{"compound": "tetragonal Fr₂YbF₄", "space_group": "I4/mmm", "method": "r2SCAN", "real part of the dielectric function at 633 nm": 1.9, "imaginary permittivity ε″ at 633 nm": 0.37}
{"compound": "Rb3PdF5", "space_group": "P4/mbm", "method": "r2SCAN", "E(VB) − E(VB−1) [eV]": 0.00}
{"compound": "C7H10Al3FNO12P3", "space_group": "P-1", "method": "r²SCAN+rVV10", "hydrostatic pressure coefficient of the energy gap [meV/GPa]": 72.8, "calculated V(dE_g/dV) [eV]": -3.59, "calculated aV (lowest direct gap) [eV]": -3.42, "bulk modulus of elasticity [GPa]": 49.3}
{"compound": "monoclinic AgZnF₅", "space_group": "P2₁/c", "method": "r2SCAN", "E above hull [meV atom⁻¹]": 70, "cohesion energy [eV/atom]": 2.96, "mass density [g/cm3]": 4.52}
{"compound": "tetragonal Ca₂Sc₂CBi₂", "space_group": "I4/mmm", "method": "r2SCAN", "imaginary part of the dielectric constant due to interband transitions at 3 eV": 12, "imaginary part of the dielectric constant due to interband transitions at 5 eV": 8.2}
{"compound": "orthorhombic La₂GaGe₃", "space_group": "Pmm2", "method": "r2SCAN", "mean Bader basin volume V_Bader of La [Å3]": 23.7, "mean Bader basin volume V_Bader of Ga [Å3]": 21.8, "mean Bader basin volume V_Bader of Ge [Å3]": 24.6}
{"compound": "triclinic C₁₆H₁₀BrNO₄", "space_group": "P1̄", "method": "r²SCAN+rVV10", "m*_DOS (electrons) [mₑ]": 6.6, "CB effective density of states at room temperature [per cm³]": 4.3e+20, "energy separation between the two lowest conduction bands [eV]": 0.11, "effective mass (holes) [mₑ]": 21, "hole DOS mass mdh [mₑ]": 13, "300 K effective density of valence-band states NV [per cm³]": 1.2e+21}
{"compound": "orthorhombic IrCu₅Ga₂", "space_group": "Pbam", "method": "r2SCAN", "ρλ along the worst axis [×10⁻¹⁶ Ω m²]": 20.1}
{"compound": "CaZnAsBr", "space_group": "R-3m", "method": "r²SCAN+rVV10", "E above hull [meV atom⁻¹]": 6, "cohesion energy [eV/atom]": 3.47, "mass density [g/cm3]": 4.37}
{"compound": "triclinic C₁₄H₈CuF₄O₅", "space_group": "P1̄", "method": "r²SCAN+rVV10", "separation of the two highest valence bands in the VBM spin channel [eV]": 0.12}
{"compound": "cubic LiY₃S₄", "space_group": "Pm3̄m", "method": "r2SCAN", "small-sphere absorption in water over the 400–700 nm range [μm²/μm³]": 24, "small-sphere absorption in water over the 700–1350 nm range [μm²/μm³]": 26}
{"compound": "TcO2F", "space_group": "Imma", "method": "r2SCAN", "volume [Å³/atom]": 14}